DFT results

formula, case, method, remark, "log10 θeq of the intact molecule at 250 °C, neglecting reactions"
a-SiO2 with an OH site density of 4.1 sites/nm², "trimethylindium adsorbed, A = 1.45 nm², P = 10 Pa", transition-state theory on ωB97M-V//r2SCAN+rVV10, not checked against measurements; one patch of a glass that a learned potential made; the slab has a lower form, -6.7